bare W(110), reaction Ru(PhEt)(Et-chd) → Ru(PhEt)* + Et-chd* (Ru(PhEt)(Et-chd) = (1-ethyl-1,4-cyclohexadiene)(ethylbenzene)ruthenium), 1.13 nm² cell, gas at 10 Pa; transition-state theory on r²SCAN+rVV10 (remark: this method missed its lab check on sticking probabilities; crowded by its periodic images; from a constrained structure, not a true saddle; the adsorbed molecule has a nearly broken bond; with estimated vibrations); log10 of the net rate per site in s⁻¹ at 150 °C, ignoring competing reactions 3.8; log10 of the net rate per site in s⁻¹ at 250 °C, ignoring competing reactions 4.1; log10 of the net rate per site in s⁻¹ at 350 °C, ignoring competing reactions 4.1; log10 of the net rate per site in s⁻¹ at 450 °C, ignoring competing reactions 4.0
methylated amorphous SiO2 (a model of SiOCH), with 2.8 Si-CH3 and 1.4 OH per nm², reaction O-H* + Ru(EtCp)(dmpd) → O-Ru(EtCp)* + Hdmpd (Ru(EtCp)(dmpd) = (2,4-dimethylpentadienyl)(ethylcyclopentadienyl)ruthenium) at a full inhibitor layer of butylphosphonic acid (bound by BuPO3H2 + OH* → PC4H10O3* + H2O; 0.7 per nm²), 1.45 nm² cell, gas at 10 Pa; transition-state theory on HSE06-D3(BJ)//r²SCAN+rVV10 (remark: not checked against measurements; from a constrained structure, not a true saddle; one patch of a glass that a learned potential made; the slab may have a lower form; the top may be a constrained point on the way into the layer; with estimated vibrations); log10 of the net rate per site in s⁻¹ at 150 °C, ignoring competing reactions -17.8; log10 of the net rate per site in s⁻¹ at 250 °C, ignoring competing reactions -14.7; log10 of the net rate per site in s⁻¹ at 350 °C, ignoring competing reactions -12.5
bare Co(0001) slab, reaction [C2H5O]* + MoO2Cl2 → Cl* + [C2H5O]MoO2Cl at a full inhibitor layer of ethanol (bound by EtOH → C2H5O* + ½ H2; 5.4 per nm²), at a gas pressure of 10 Pa, in a 1.47 nm² simulation cell; transition-state theory on r²SCAN+rVV10 (remark: not checked against measurements; from a constrained structure, not a true saddle; the adsorbed precursor is ionized, so this holds only at about one per cell; the separated products may be too high; the top may be a constrained point on the way into the layer; with estimated vibrations); log10 of the net rate per site in s⁻¹ at 250 °C, ignoring competing reactions 2.9; log10 of the net rate per site in s⁻¹ at 400 °C, ignoring competing reactions 2.3; log10 of the net rate per site in s⁻¹ at 550 °C, ignoring competing reactions 1.9
bare TiN(100), reaction SiH2I2 → SiH2I* + I* at a full inhibitor layer of aniline (bound by aniline → C6H6N* + ½ H2; 4.5 per nm²), less one molecule per cell,, 1.78 nm² cell, gas at 10 Pa; transition-state theory on rev-vdW-DF2//r²SCAN+rVV10 (remark: not checked against measurements; an unconfirmed saddle; the product can fall back, so it assumes a further step that takes 1 s; with estimated vibrations); log10 of the net rate per site in s⁻¹ at 250 °C, ignoring competing reactions -7.4; log10 of the net rate per site in s⁻¹ at 400 °C, ignoring competing reactions -8.7; log10 of the net rate per site in s⁻¹ at 550 °C, ignoring competing reactions -9.4
bare Mo(110), reaction MoOCl4 → MoOCl3* + Cl* at a full inhibitor layer of butylphosphonic acid (bound by BuPO3H2 → PC4H10O3* + ½ H2; 5.9 per nm²), less one molecule per cell,, 1.54 nm² cell, gas at 10 Pa; transition-state theory on optB88-vdW//r²SCAN+rVV10 (remark: not checked against measurements; a product has no bond to the surface, and might desorb; each molecule is taken to wait as the bound ion; from a constrained structure, not a true saddle; the adsorbed precursor is ionized, so this holds only at about one per cell; the inhibitors move aside, over an unknown barrier; the product can fall back, so it assumes a further step that takes 1 s; the reference layer relaxed to a lower form; the top may be a constrained point on the way into the layer; with estimated vibrations); log10 of the net rate per site in s⁻¹ at 250 °C, ignoring competing reactions -6.0; log10 of the net rate per site in s⁻¹ at 400 °C, ignoring competing reactions -4.4; log10 of the net rate per site in s⁻¹ at 550 °C, ignoring competing reactions -3.8
a-Si3N4 with an areal density of 4.3 per nm² for NH2 and 4.3 per nm² for NH, reaction N-H* + HfCp(NMe2)3 → N-Hf(C5H5)(NMe2)2* + HNMe2 (HfCp(NMe2)3 = (cyclopentadienyl)tris(dimethylamido)hafnium) at a full inhibitor layer of acetylacetone (enol) (bound by Hacac + NH2* → C5H7O2* + NH3; 3.4 per nm²), less one molecule per cell,, at a gas pressure of 10 Pa, in a 1.16 nm² simulation cell; transition-state theory on rev-vdW-DF2//r²SCAN+rVV10 (remark: not checked against measurements; from a constrained structure, not a true saddle; its edge-sharing tetrahedra may be unusually reactive; one patch of a glass that a learned potential made; the slab has a lower form; with estimated vibrations); log10 of the net rate per site in s⁻¹ at 150 °C, ignoring competing reactions -23.0; log10 of the net rate per site in s⁻¹ at 250 °C, ignoring competing reactions -19.4; log10 of the net rate per site in s⁻¹ at 350 °C, ignoring competing reactions -17.0
bare Cu(111) slab, reaction HfCpCl3 → Hf(C5H5)Cl2* + Cl* (HfCpCl3 = trichloro(cyclopentadienyl)hafnium), at a gas pressure of 10 Pa, in a 0.88 nm² simulation cell; transition-state theory on rev-vdW-DF2//r²SCAN+rVV10 (remark: this method missed its lab check on sticking probabilities; the product can fall back, so it assumes a further step that takes 1 s); log10 of the net rate per site in s⁻¹ at 150 °C, ignoring competing reactions -5.5; log10 of the net rate per site in s⁻¹ at 250 °C, ignoring competing reactions -7.1; log10 of the net rate per site in s⁻¹ at 350 °C, ignoring competing reactions -8.1; log10 of the net rate per site in s⁻¹ at 450 °C, ignoring competing reactions -8.9
amorphous MoO3 with an OH density of 4.1 nm⁻², as a model of native Mo oxide, reaction C6H6N* + H2O → aniline + OH* at a full inhibitor layer of aniline (bound by aniline + OH* → C6H6N* + H2O; 2.7 per nm²), at a gas pressure of 10 Pa, in a 1.46 nm² simulation cell; transition-state theory on HSE06-D3(BJ)//r²SCAN+rVV10 (remark: r2SCAN+rVV10 missed its lab check on layers' densities and losses; from a constrained structure, not a true saddle; one patch of a glass that a learned potential made; with estimated vibrations); log10 of the net rate per site in s⁻¹ at 150 °C, ignoring competing reactions -4.1; log10 of the net rate per site in s⁻¹ at 250 °C, ignoring competing reactions -2.7; log10 of the net rate per site in s⁻¹ at 350 °C, ignoring competing reactions -1.7; log10 of the net rate per site in s⁻¹ at 450 °C, ignoring competing reactions -1.0